Computed values

rev-vdW-DF2 gives adsorbed H2 on Rh(211) with preadsorbed CH2CHCH2 at 2.8 per nm² (1.07 nm² cell) (remark: an adsorbed state may be short-lived; it may split as it lands) a shortest bond from adsorbate H to surface Rh of 1.68 Å and a H-H bond length within the adsorbate of 0.94 Å.